Computed values

Crystal & Space group & System & Method & Remark & Result \\
\hline
4H-carborundum & - & $\mathrm{Sr_{Si}}$ defect, 4H, Si(k) site, q = -2, defect concentration 1×10²⁰ cm⁻³, free-carrier scattering neglected & PBEsol (partly with r2SCAN force constants) + T-matrix and Boltzmann transport & the same calculation in r2SCAN missed its lab check on dopants that give free carriers; the defect's scattering is probably a little low; may not be converged in the phonon mesh; from a small supercell, whose images affect the defect strongly & κ$_{lat}$ perpendicular to c at 300 K 140 W m-1 K-1; κ$_{ph}$(300 K) along c 123 W m-1 K-1 \\
IGZO & R3m, no. 160 & $\mathrm{Ti_{Zn}}$ defect, ordered structure, charge state +2, phonon-carrier scattering neglected, defect concentration 1×10²⁰ cm⁻³, directionally averaged & PBEsol (partly with r2SCAN force constants) + T-matrix and Boltzmann transport & the same calculation in r2SCAN missed its lab check on dopants that give free carriers; the real, disordered material conducts heat much less well & κ$_L$ (300 K, defect mass perturbation only) 22.9 W m-1 K-1 \\
alpha-aluminum(III) oxide & - & $\mathrm{Pd_{Al}}$ defect, q = +1, defect density 1×10²⁰ cm⁻³, without phonon-carrier scattering, orientational average & PBEsol (partly with r2SCAN force constants) + T-matrix and Boltzmann transport & the same calculation in r2SCAN missed its lab check on dopants that give free carriers; the defect's scattering is probably a little low & lattice thermal conductivity at 300 K with defect scattering from force-constant changes only 34.2 W m-1 K-1 \\
monoclinic gallium sesquioxide & - & $\mathrm{Pt_{Ga}}$ defect, Ga_oct site, charge state +1, n$_{def}$ = 1 × 10²⁰ cm⁻³, scattering by free carriers not included, isotropic average & PBEsol (partly with r2SCAN force constants) + T-matrix and Boltzmann transport & the same calculation in r2SCAN missed its lab check on dopants that give free carriers; the defect's scattering is probably a little low & lattice thermal conductivity (T = 300 K, boundary mean free path Λ$_b$ = 20 nm) 5.40 W m-1 K-1; lattice thermal conductivity (T = 300 K, boundary mean free path Λ$_b$ = 100 nm) 8.54 W m-1 K-1; lattice thermal conductivity (T = 300 K, boundary mean free path Λ$_b$ = 1000 nm) 12.6 W m-1 K-1 \\
bixbyite diindium trioxide & Ia-3, no. 206 & $\mathrm{Ti_{In}}$ defect, indium site of C2 point symmetry, charge q = +1, scattering from mobile carriers omitted, [defect] = 1 × 10²⁶ m⁻³ & r2SCAN + T-matrix and Boltzmann transport & this method missed its lab check on dopants that give free carriers & κ$_L$ (300 K, defect mass perturbation only) 13.0 W m-1 K-1 \\
aluminium arsenide & - & $\mathrm{Ti_{Al}}$ defect, net charge +1 per defect, number density 1 x 10^20/cm^3, scattering by free charge carriers excluded & HSE06 (partly with r2SCAN force constants) + T-matrix and Boltzmann transport & the same calculation in r2SCAN missed its lab check on dopants that give free carriers; the defect's scattering is probably a little low & lattice thermal conductivity (T = 300 K, boundary mean free path Λ$_b$ = 20 nm) 7.40 W m-1 K-1; lattice thermal conductivity (T = 300 K, boundary mean free path Λ$_b$ = 100 nm) 16.1 W m-1 K-1; lattice thermal conductivity (T = 300 K, boundary mean free path Λ$_b$ = 1000 nm) 29.9 W m-1 K-1 \\
C & Fd-3m & K on C's site, charge +1, 2 unpaired electrons, no free-carrier scattering & r2SCAN + T-matrix and Boltzmann transport & this method missed its lab check on dopants that give free carriers; leaves out scattering by the defect's spin or reorientation & lattice thermal conductivity (LTC) with 1 × 10^17 defects/cm^3 at T = 300 K 2320 W m-1 K-1; phonon thermal conductivity at 300 K and a defect density of 1 × 10¹⁸ cm⁻³ 2150 W m-1 K-1; lattice thermal conductivity (LTC) with 1 × 10^19 defects/cm^3 at T = 300 K 1450 W m-1 K-1; κ$_{ph}$ (T = 300 K, N$_{def}$ = 1 × 10²⁰ cm⁻³) 551 W m-1 K-1 \\
monoclinic hafnium(IV) oxide & - & $\mathrm{C_{O}}$ defect, C relaxed away from the three-coordinate oxygen site, resembling a vacancy–interstitial complex, +4 charge state, 1×10²⁰ defects per cm³, electron–phonon scattering not included, orientationally averaged & HSE06 (partly with r2SCAN force constants) + T-matrix and Boltzmann transport & the same calculation in r2SCAN missed its lab check on dopants that give free carriers; the host's anharmonic force constants fit less well than usual & κ$_L$ (300 K, defect mass perturbation only) 13.0 W m-1 K-1 \\
aluminium nitride & - & $\mathrm{As_{Al}}$ defect, q = -2, As displaced from the lattice site, without electron-phonon scattering, isotropic average & HSE06 (partly with r2SCAN force constants) + T-matrix and Boltzmann transport & the same calculation in r2SCAN missed its lab check on dopants that give free carriers; the defect's scattering is probably a little low; rough, as it's largely extrapolated to long waves; from a small supercell, whose images affect the defect strongly & κ$_{ph}$ (T = 300 K, n$_{def}$ = 1 × 10²¹ cm⁻³) 27.5 W m-1 K-1 \\
gallium monophosphide & - & $\mathrm{W_{Ga}}$ defect, net charge -1 per defect, number density 1 x 10^20/cm^3, scattering by free charge carriers excluded & HSE06 (partly with r2SCAN force constants) + T-matrix and Boltzmann transport & the same calculation in r2SCAN missed its lab check on dopants that give free carriers; the defect's scattering is probably a little low; from a small supercell, whose images affect the defect strongly & lattice thermal conductivity (T = 300 K, boundary mean free path Λ$_b$ = 20 nm) 6.60 W m-1 K-1; lattice thermal conductivity (T = 300 K, boundary mean free path Λ$_b$ = 100 nm) 14.0 W m-1 K-1; lattice thermal conductivity (T = 300 K, boundary mean free path Λ$_b$ = 1000 nm) 25.9 W m-1 K-1 \\
cubic BAs & F-43m & Mo on B's site, charge -1, no free-carrier scattering, 1e20 defects/cm³ & r2SCAN + T-matrix and Boltzmann transport & this method missed its lab check on dopants that give free carriers & κ$_L$ (300 K, defect mass perturbation only) 171 W m-1 K-1; lattice thermal conductivity at 300 K with defect scattering from force-constant changes only 163 W m-1 K-1 \\
boron nitride & F-43m, no. 216 & $\mathrm{Si_{N}}$ defect, q = +2, 3 unpaired spins, without phonon-carrier scattering & PBEsol (partly with r2SCAN force constants) + T-matrix and Boltzmann transport & the same calculation in r2SCAN missed its lab check on dopants that give free carriers; the defect's scattering is probably a little low; leaves out scattering by the defect's spin or reorientation; from a small supercell, whose images affect the defect strongly & lattice thermal conductivity (LTC) with 1 × 10^17 defects/cm^3 at T = 300 K 866 W m-1 K-1; phonon thermal conductivity at 300 K and a defect density of 1 × 10¹⁸ cm⁻³ 845 W m-1 K-1; lattice thermal conductivity (LTC) with 1 × 10^19 defects/cm^3 at T = 300 K 722 W m-1 K-1; κ$_{ph}$ (T = 300 K, N$_{def}$ = 1 × 10²⁰ cm⁻³) 419 W m-1 K-1; κ$_{ph}$ (T = 300 K, n$_{def}$ = 1 × 10²¹ cm⁻³) 171 W m-1 K-1 \\
magnesium monoxide & - & $\mathrm{As_{O}}$ defect, net charge -1 per defect, number density 1 x 10^20/cm^3, scattering by free charge carriers excluded & r2SCAN + T-matrix and Boltzmann transport & this method missed its lab check on dopants that give free carriers & κ$_L$ (300 K, defect mass perturbation only) 44.8 W m-1 K-1 \\
beta-Si3N4 & P63/m & interstitial B, charge +1, no free-carrier scattering, averaged over directions & r2SCAN + T-matrix and Boltzmann transport & this method missed its lab check on dopants that give free carriers; the defect's scattering is probably a little low; this method makes the pure crystal's conductivity far too high & lattice thermal conductivity (LTC) with 1 × 10^17 defects/cm^3 at T = 300 K 205 W m-1 K-1; phonon thermal conductivity at 300 K and a defect density of 1 × 10¹⁸ cm⁻³ 202 W m-1 K-1; lattice thermal conductivity (LTC) with 1 × 10^19 defects/cm^3 at T = 300 K 181 W m-1 K-1; κ$_{ph}$ (T = 300 K, N$_{def}$ = 1 × 10²⁰ cm⁻³) 110 W m-1 K-1; κ$_{ph}$ (T = 300 K, n$_{def}$ = 1 × 10²¹ cm⁻³) 45.8 W m-1 K-1 \\
zinc-blende GeSi & - & $\mathrm{W_{Si}}$ defect, ordered configuration, charge state 0, spin S = 2/2 & r2SCAN + T-matrix and Boltzmann transport & this method missed its lab check; leaves out scattering by the defect's spin or reorientation; the real, disordered material conducts heat much less well & lattice thermal conductivity (LTC) with 1 × 10^17 defects/cm^3 at T = 300 K 126 W m-1 K-1; phonon thermal conductivity at 300 K and a defect density of 1 × 10¹⁸ cm⁻³ 114 W m-1 K-1; lattice thermal conductivity (LTC) with 1 × 10^19 defects/cm^3 at T = 300 K 78.9 W m-1 K-1; κ$_{ph}$ (T = 300 K, N$_{def}$ = 1 × 10²⁰ cm⁻³) 36.0 W m-1 K-1; κ$_{ph}$ (T = 300 K, n$_{def}$ = 1 × 10²¹ cm⁻³) 12.2 W m-1 K-1 \\
gallium monoarsenide & - & - & r2SCAN + Boltzmann transport (3- and 4-phonon and isotope scattering) & only informally compared with measurements & lattice thermal conductivity (T = 300 K, boundary mean free path Λ$_b$ = 20 nm) 7.18 W m-1 K-1; lattice thermal conductivity (T = 300 K, boundary mean free path Λ$_b$ = 100 nm) 16.6 W m-1 K-1; lattice thermal conductivity (T = 300 K, boundary mean free path Λ$_b$ = 1000 nm) 31.3 W m-1 K-1 \\